DFT results

compound & system & functional & Bader charge of the reacting Hf atom at the transition state [e] & Bader charge of the reacting F atom at the transition state [e] & Bader charge of the reacting Zn atom at the transition state [e] & Bader charge of the reacting C atom at the transition state [e] \\
\hline
HfF4(100) & ligand transfer F* + Zn(C2H5)2 → C2H5* + ZnF(C2H5), which hands C2H5 to a top Hf atom (originally bonded to 6 F), 1.52 nm² cell & r²SCAN+rVV10 & 2.81 & -0.74 & 1.05 & -0.53 \\